Hf10ZrTiSn4Ge2 (Imm2) / vdW-DF2 / cell volume per atom 22.4 Å3/atom
HfSSe (C2/m), 2D sheet, 3L / rVV10 / effective mass of electrons 0.36 m₀
KInBr3 (P-3), Ga substituting for In (Ga_{In}) (site 2 of 2), sublattice concentration 1/8 / OFR2 (remark: doubtful: it includes the strain energy of another functional's geometry) / substitution energy 0.18 eV
ordered Si0.5Sn0.5 (P3m1), neutral Sn vacancy (V_{Sn}) (site 3 of 4), supercell of 32 atoms, under tin-rich conditions / hybrid DFT (HSE06) (remark: doubtful: it includes the strain energy of another functional's geometry) / formation energy 2.69 eV
Sc4PdGa3 (Pmm2), neutral Pd vacancy, 32-atom cell / hybrid DFT (HSE06) / mean density of states in a window of roughly ±0.4 eV centred on EF 0.565 states/eV per atom
In6NPAs4 (Pm), neutral In vacancy (V_{In}) (site 5 of 6), supercell size: 24 atoms, reference: pure elements / hybrid DFT (HSE06) (remark: doubtful: it includes the strain energy of another functional's geometry) / formation energy 3.08 eV
Cu2CdSiS4 (Pmn2_1), Se substituting for S (Se_{S}) (site 1 of 3), sublattice concentration 1/16 / DFT (LDA) (remark: doubtful: it includes the strain energy of another functional's geometry) / substitution energy 0.59 eV
InGaNAs (Pmc2_1) / DFT (r2SCAN) / lattice parameter a 3.816 Å / lattice parameter b 6.542 Å / unit-cell parameter c 5.985 Å / volumetric mass density 6.080 g/cm^3 / mean nearest-neighbour distance 2.144 Å / minimum distance between any two atoms 1.963 Å
Y3PtPd2Sn3 (P31m), neutral Pd-on-Y antisite defect (Pd_{Y}), supercell size: 27 atoms, reference: pure elements / vdW-DF2 (remark: doubtful: it includes the strain energy of another functional's geometry) / formation energy 1.66 eV
MgHfPtZn (F-43m), Al substituting for Pt, 12.5% Al / DFT (r2SCAN) / lattice parameter a 6.480 Å / ⟨d⟩ from the doped site to its 8 NNs 2.862 Å / relative change in volume per atom 0.779 %
HfCoNiIn (F-43m) / DFT (LDA) / mean density of states in a window of roughly ±0.4 eV centred on EF 0.778 states/eV per atom / spin polarization around the Fermi energy -6.24 % / largest on-site spin moment 0.363 μB
Mg4PdBi (C2/c) / PET-OMat-S (machine-learned potential) / enthalpy of formation -0.33 eV atom⁻¹
InGa5N3As3 (P3m1), Si substituting for N (Si_{N}) (site 1 of 3), sublattice concentration 1/12 / revPBE0 (remark: doubtful) / net spin magnetisation per cell 0.500 μB / largest on-site spin moment 0.072 μB
NaLiTe (P-62m) / hybrid DFT (HSE06) / enthalpy of formation -1.10 eV atom⁻¹
Nb3VMo2Si4 (Amm2) / DFT (LDA) (remark: doubtful: it includes the strain energy of another functional's geometry) / enthalpy of formation -0.54 eV atom⁻¹
Y3NbRu4 (P4/mmm), neutral Ru vacancy (9-fold site), 32-atom cell, from the pure elements / SevenNet-l3i5 (machine-learned potential) / formation energy 1.25 eV
CaSnO3 (P21/c), N substituting for O (next to 1 Sn), 1 in 24 / DFT (PBEsol) (remark: doubtful) / calculated largest Eg near the Fermi energy 0.928 eV; vs measured: undoped CaSnO3 (perovskite, Pnma): optical gap = 4.44 eV
HfNiGe (110) (F-43m), slab thickness = 10.2 Å / DFT (r2SCAN) / mean nearest-neighbour distance 2.456 Å / z_max − z_min of the slab's atomic positions 8.228 Å / minimum distance between any two atoms 2.408 Å
Ir2Si (Pnma), Ni substituting for Si (Ni_{Si}), sublattice concentration 1/8 / DFT (LDA) / mean density of states in a window of roughly ±0.4 eV centred on EF 0.610 states/eV per atom
BaSr2Pd2 (100) (Cmc2_1), slab thickness = 4.5 Å / hybrid DFT (HSE06) / work function Φ 2.06 eV
NbPtS4 (P-3m1), Br substituting for S (Br_{S}) (next to 3 Nb), sublattice concentration 1/16 / r²SCAN+D3(BJ) / lattice parameter a 3.500 Å / unit-cell parameter c 11.13 Å / ⟨d⟩ from the doped site to its 3 NNs 2.783 Å / relative change in volume per atom 1.963 %
MnIrCoSi (Imm2) / HSE12s / magnetic moment per atom 1.32 μB/atom
Zr4PdAu (P4/mmm), neutral Au-on-Zr antisite defect (Au_{Zr}) (14-fold site), supercell size: 24 atoms, reference: pure elements / DFT (r2SCAN) / formation energy 0.49 eV
W3VS5Se3 (P3m1), neutral S-on-Se antisite defect (S_{Se}) (site 3 of 3), supercell size: 36 atoms / r²SCAN+D3(BJ) / mean radial displacement of the defect's first coordination shell (positive outward) -0.033 Å / largest displacement magnitude among host-lattice atoms 0.036 Å
ErNi4Cd (F-43m), Pd substituting for Ni (Pd_{Ni}), sublattice concentration 1/16 / DFT (r2SCAN) / mean density of states in a window of roughly ±0.4 eV centred on EF 0.909 states/eV per atom / spin polarization around the Fermi energy -35.72 % / net spin magnetisation per cell 14.33 μB / largest on-site spin moment 2.852 μB
ordered In1.5Ga1.5N2As (Cm), neutral In-on-Ga antisite defect (In_{Ga}) (next to 4 N), supercell size: 36 atoms / r²SCAN+SOC / mean density of states in a window of roughly ±0.4 eV centred on EF 0.065 states/eV per atom
LaCu4Ga6 (P-6m2), Cd substituting for Ga (12-fold site), 1 in 18 / optB88-vdW (remark: doubtful: it includes the strain energy of another functional's geometry) / substitution energy 0.29 eV
stannite Cu2ZnGeTe4, Si substituting for Te (Si_{Te}), sublattice concentration 1/16 / DFT (PBEsol) / calculated occupied-unoccupied gap 0.000 eV
TiMoC, film, in (11-20) orientation,, around 8 angstroms thick, outermost titanium swapped out for zirconium / DFT (PBEsol) / work function Φ 3.13 eV
In2Al3N5 (C2), (100) surface, 10.9 Å film / N12 / E_vac − E_CBM 3.22 eV
LaY2In (100) (I-4m2), slab thickness = 7.1 Å / DFT (r2SCAN) / mean density of states in a window of roughly ±0.2 eV centred on EF 1.528 states/eV per atom
Au8Sb (110) (I4/mmm), slab thickness = 12.6 Å / DFT (r2SCAN) / mean density of states in a window of roughly ±0.2 eV centred on EF 0.369 states/eV per atom